low-density amorphous structure of InGaZnO4 at 5.24 grams per cubic centimetre, Zn atom (neighbours O at 1.93, 1.98 and 2.08 Å; H at 1.60 Å; nearest metal Ga at 2.94 Å; 1.6 Å from the defect) at interstitial H (charge -1; as H on metal; nearest metals Zn at 1.6 Å, Zn at 1.7 Å, Ga at 2.7 Å, Zn at 3.1 Å and In at 3.1 Å) / LAK on r2SCAN geometries (remark: such values missed their lab check; a learned potential made the glass; usually not the lowest form at this charge) / quadrupole coupling C_Q of ⁶⁷Zn: 24.0 MHz / field-gradient asymmetry η: 0.57
decomposition of adsorbed CHCHCC to adsorbed C2H2 and adsorbed C2 on the Mo(321) surface / rev-vdW-DF2 (remark: not checked against measurements) / reaction energy (each species adsorbed separately): -0.56 eV
Si(100)-(2×1), with one Cl on each dimer atom, etch step (*Si)2(*SiCl)SiCl + Br2(g) → (*Si)2SiBrCl + *SiBrCl (Br2 breaking the Si-Si dimer bond), 1.18 nm² cell / r2SCAN+rVV10 (remark: a ligand bridges two atoms, which the equation doesn't show) / change in the cell's outward dipole (with the products adsorbed, from the surface before the step): 0.06 e Å
the second intermediate in the aqueous cleavage of the Ga-As bond of Ga(OH)2(H2O)-AsH2 (a cluster model of GaAs) by H3PO4, 3 further explicit waters, etchant at 1 mol/L, a path on which the metal first binds the new group; at this point: with the bond whole and a new group other than water on the metal / B3LYP-D4/C-PCM / Ga-As distance (bond to the leaving group): 2.450 Å
α-quartz SiO2 (P3221), Re on Si's site, net spin 1 μB at charge 0 and 2 μB at charge -1, in a metastable form at charge -1 / HISS (remark: such values missed their lab check) / relaxation energy (charge 0, from the geometry of charge -1): 1.44 eV / Huang Rhys factor (charge 0, from the geometry of charge -1): 40 / effective phonon energy (charge 0, along the 0/-1 configuration coordinate): 29 meV / relaxation energy (charge -1, from the geometry of charge 0): 1.55 eV / Huang Rhys factor (charge -1, from the geometry of charge 0): 39 / effective phonon energy (charge -1, along the 0/-1 configuration coordinate): 33 meV
monoclinic hafnium dioxide, Si_{Hf} defect, charge +1, spin 1/2, about C1 symmetry, nucleus: Hf with 7 O at 2.05 to 2.23 Å, 2.19 Å from the atom with the most spin / PBEsol on HSE06 geometries (remark: the isotropic part lacks core polarization) / isotropic ¹⁷⁷Hf hyperfine coupling a: -7.98 MHz / axial ¹⁷⁷Hf hyperfine coupling b (A∥ = a + 2b): 0.40 MHz
gas-phase reaction SiCl2(CH3)2 → SiCl(CH2)(CH3) + HCl / r2SCAN+rVV10//PBE0-D3(BJ) (remark: the same calculation in ωB97M-V missed its lab check on main-group barriers; the saddle lies below the separated products) / activation enthalpy at 298 K (one step): 307.8 kJ/mol
tetragonal (P42/nmc) HfO2 with La on 6.25% of the cation sites and compensating vacancies on 1.56% of the O sites, clamped to the polar phase's (001) plane at -3% biaxial strain, in its own lowest orientation, one quasi-random Hf30La2O63 cell / DFT-LDA (remark: the same calculation in r2SCAN+rVV10 missed its lab check; the tetragonal cell is distorted, and is tetragonal only on average) / mean static permittivity (at fixed strain): 33.3 / static permittivity normal to the film (at fixed strain, with its fourfold axis in the film's plane): 40.1 / lowest principal static permittivity (at fixed strain): 23.8 / middle principal static permittivity (at fixed strain): 30.8 / highest principal static permittivity (at fixed strain): 45.4